Computed values

With rev-vdW-DF2 on r2SCAN+rVV10 geometries, we obtain for one Cr atom on free-standing monolayer 1T-PtS2 with one S vacancy in the upper face (remark: the same calculation in r2SCAN+rVV10 missed its lab check) an energy of the transition state for crossing the sheet, with the free atom as zero of -1.40 eV and an energy of the penetration transition state referenced to the adatom on the pristine sheet of 0.47 eV.